{"formula": "aqueous conversion of [In(NH2OH)(H2O)5]³⁺ (octahedral, singlet, ligand bound by 1 O on N, protonated at amine N) to [In(NH2OH)(H2O)6]³⁺ (capped octahedral, singlet, ligand bound by 1 O on N, protonated at amine N)", "case": "balanced by liquid water; ligand, in any protonation state: hydroxylamine", "xc": "LC-ωPBE-D3(BJ)/SMD//B3LYP-D4 with no outer waters", "remark": "not checked against measurements", "Gibbs energy change under standard-state conditions at 25 °C [kJ mol⁻¹]": 19.9}
{"formula": "aqueous conversion of [Sn(C2H4NO2)(H2O)2]⁺ (distorted seesaw, singlet, ligand bound by 1 amine N and 1 carboxyl O) to [Sn(C2H5NO2)(OH)(H2O)2]⁺ (seesaw, singlet, ligand bound by 1 carboxyl O, protonated at amine N)", "case": "balanced by liquid water; ligand, in any protonation state: glycinate", "xc": "LC-ωPBE-D3(BJ)/SMD//B3LYP-D4 with no outer waters", "remark": "not checked against measurements", "Gibbs energy change under standard-state conditions at 25 °C [kJ mol⁻¹]": 16.6}
{"formula": "aqueous conversion of [Ge(C2H3O2)(C2H4O2)(OH)3] (trigonal bipyramidal, singlet, ligand bound by 2 carboxyl O, protonated at carboxyl O) to [Ge(C2H3O2)2(OH)2] (octahedral, singlet, ligand bound by 4 carboxyl O)", "case": "balanced by liquid water; ligand, in any protonation state: acetate", "xc": "LC-ωPBE-D3(BJ)/SMD//B3LYP-D4 with no outer waters", "remark": "not checked against measurements", "Gibbs energy change under standard-state conditions at 25 °C [kJ mol⁻¹]": 7.5}
{"formula": "the aqueous conversion of [ZrF5(H2O)]⁻ (octahedral, singlet) to [ZrF5(H2O)2]⁻ (pentagonal bipyramidal, singlet)", "case": "balanced by liquid water", "xc": "r²SCAN-D4/SMD//B3LYP-D4 with no outer waters", "remark": "not checked against measurements", "Gibbs energy change under standard-state conditions at 25 °C [kJ mol⁻¹]": 14.6}
{"formula": "aqueous conversion of [RuF4(OH)2]²⁻ (octahedral, triplet) to [RuF4(OH)2]²⁻ (octahedral, singlet)", "xc": "PBE0-D3(BJ)/SMD//B3LYP-D4 with no outer waters", "remark": "not checked against measurements", "Gibbs energy change under standard-state conditions at 25 °C [kJ mol⁻¹]": 83.4}
{"formula": "aqueous conversion of [In(NO3)3(H2O)3] (octahedral, singlet, ligand bound by 3 O) to [In(NO3)3(H2O)4] (capped trigonal prismatic, singlet, ligand bound by 3 O)", "case": "balanced by liquid water; ligand, in any protonation state: nitrate", "xc": "r²SCAN-D4/SMD//B3LYP-D4 with no outer waters", "remark": "not checked against measurements", "Gibbs energy change under standard-state conditions at 25 °C [kJ mol⁻¹]": 16.6}
{"formula": "aqueous conversion of [Si(C2O4)2(OH)(H2O)]⁻ (octahedral, singlet, ligand bound by 4 carboxyl O) to [Si(C2HO4)(C2O4)(OH)2]⁻ (trigonal bipyramidal, singlet, ligand bound by 3 carboxyl O, protonated at carboxyl O)", "case": "balanced by liquid water; ligand, in any protonation state: oxalate", "xc": "LC-ωPBE-D3(BJ)/SMD//B3LYP-D4 with no outer waters", "remark": "not checked against measurements", "Gibbs energy change under standard-state conditions at 25 °C [kJ mol⁻¹]": 14.1}
{"formula": "the aqueous conversion of [Ga(C2H8N2)(H2O)4]³⁺ (octahedral, singlet, ligand bound by 2 amine N) to [Ga(C2H9N2)(OH)(H2O)4]³⁺ (octahedral, singlet, ligand bound by 1 amine N, protonated at amine N)", "case": "balanced by liquid water; ligand, in any protonation state: ethylenediamine", "xc": "ωB97M-V/SMD//B3LYP-D4 with 12 explicit outer waters and a learned potential's vibrations", "remark": "not checked against measurements; unsure by about 10 kJ/mol", "Gibbs energy change under standard-state conditions at 25 °C [kJ mol⁻¹]": 22.0}
{"formula": "aqueous conversion of [In(OH)3(H2O)3] (octahedral, singlet) to [In(OH)3(H2O)] (tetrahedral, singlet)", "case": "balanced with H2O(l)", "xc": "ωB97M-V/SMD//B3LYP-D4 with no outer waters", "remark": "not checked against measurements", "Gibbs energy change under standard-state conditions at 25 °C [kJ mol⁻¹]": 3.1}
{"formula": "aqueous conversion of [Ba(HPO4)(H2O)8] (capped square antiprismatic, singlet, ligand bound by 1 phosphoryl O, protonated at phosphoryl O) to [Ba(HPO4)(H2O)6] (dodecahedral, singlet, ligand bound by 1 phosphoryl O and 1 phosphoryl OH, protonated at coordinated phosphoryl O)", "case": "balanced by liquid water; ligand, in any protonation state: phosphate", "xc": "ωB97M-V/SMD//B3LYP-D4 with no outer waters", "remark": "not checked against measurements", "Gibbs energy change under standard-state conditions at 25 °C [kJ mol⁻¹]": 6.3}
{"formula": "aqueous conversion of [BiCl2(OH)(H2O)2] (distorted square pyramidal, singlet) to [BiCl2(OH)(H2O)] (seesaw, singlet)", "case": "balanced with H2O(l)", "xc": "LC-ωPBE-D3(BJ)/SMD//B3LYP-D4 with no outer waters", "remark": "not checked against measurements", "Gibbs energy change under standard-state conditions at 25 °C [kJ mol⁻¹]": -7.9}
{"formula": "aqueous conversion of [Hf(HPO4)(OH)2(H2O)3] (pentagonal bipyramidal, singlet, ligand bound by 2 phosphoryl O, protonated at phosphoryl O) to [Hf(H2PO4)(OH)3(H2O)2] (octahedral, singlet, ligand bound by 1 phosphoryl O, protonated at phosphoryl O ×2)", "case": "balanced by liquid water; ligand, in any protonation state: phosphate", "xc": "r²SCAN-D4/SMD//B3LYP-D4 with no outer waters", "remark": "not checked against measurements", "Gibbs energy change under standard-state conditions at 25 °C [kJ mol⁻¹]": -1.9}
{"formula": "aqueous conversion of [Ti(C6H5O)(OH)3(H2O)] (distorted trigonal bipyramidal, singlet, ligand bound by 1 phenolic O) to [Ti(C6H6O)(OH)4] (trigonal bipyramidal, singlet, ligand bound by 1 phenolic OH)", "case": "balanced by liquid water; ligand, in any protonation state: phenolate", "xc": "r²SCAN-D4/SMD//B3LYP-D4 with no outer waters", "remark": "not checked against measurements", "Gibbs energy change under standard-state conditions at 25 °C [kJ mol⁻¹]": 20.0}
{"formula": "aqueous conversion of [Ga(HO2)2(H2O)4]⁺ (octahedral, singlet, ligand bound by 2 O, protonated at O ×2) to [Ga(HO2)2(H2O)3]⁺ (trigonal bipyramidal, singlet, ligand bound by 2 O, protonated at O ×2)", "case": "balanced by liquid water; ligand, in any protonation state: peroxide", "xc": "LC-ωPBE-D3(BJ)/SMD//B3LYP-D4 with no outer waters", "remark": "not checked against measurements", "Gibbs energy change under standard-state conditions at 25 °C [kJ mol⁻¹]": 10.3}
{"formula": "aqueous conversion of [Bi(C2H5NO2)(OH)(H2O)3]²⁺ (distorted pentagonal pyramidal, singlet, ligand bound by 2 carboxyl O, protonated at amine N) to [Bi(C2H5NO2)(OH)(H2O)3]²⁺ (square pyramidal, singlet, ligand bound by 1 carboxyl O, protonated at amine N)", "case": "ligand, in any protonation state: glycinate", "xc": "PBE0-D3(BJ)/SMD//B3LYP-D4 with no outer waters", "remark": "not checked against measurements", "Gibbs energy change under standard-state conditions at 25 °C [kJ mol⁻¹]": 2.9}
{"formula": "aqueous conversion of [Ta(NO3)(OH)4(H2O)] (octahedral, singlet, ligand bound by 1 O) to [Ta(NO3)(OH)4(H2O)] (pentagonal bipyramidal, singlet, ligand bound by 2 O)", "case": "ligand, in any protonation state: nitrate", "xc": "ωB97M-V/SMD//B3LYP-D4 with 12 explicit outer waters and a learned potential's vibrations", "remark": "not checked against measurements; unsure by about 10 kJ/mol", "Gibbs energy change under standard-state conditions at 25 °C [kJ mol⁻¹]": 10.0}